With PBEsol, we obtain for Ti2ZrHfO8 [#82] an electron effective mass m* of 4.95 mₑ.